Calculated properties

SnHg2ZnTe4 (R3m) was studied in HSE06, where its calculated band gap equals 0.81 eV.
Within r2SCAN, LaAuGa6 (P4/mmm, No. 123) (biaxially strained by +3% in the (001) plane) is found to have a calculated band gap of 0.00 eV.
VPtS3Se (P3m1, No. 156) (spins antiparallel between neighbouring (10-10) planes) was studied in M06-SX, where its calculated band gap equals 0.00 eV.
PtPd2Al (Fmmm) (+1% uniaxial strain along [100]) was studied in r2SCAN, where its calculated band gap equals 0.00 eV.
Zr3PbC (Cmcm, No. 63) was studied in MGGAC, where its calculated band gap equals 0.00 eV.
ordered Ge0.8Sn0.2O (I4, No. 79) was studied in MS2, where its calculated band gap equals 0.75 eV.
beta-tridymite SiO2 (P63/mmc) was studied in HSE06@PBE, where its calculated band gap equals 7.21 eV. Experimentally, SiO2 (phase not stated) has a band gap of 9.0 eV (indirect).
Within LDA, ordered W0.5Mo0.5S3 (P3m1, No. 156) is found to have a calculated band gap of 0.00 eV.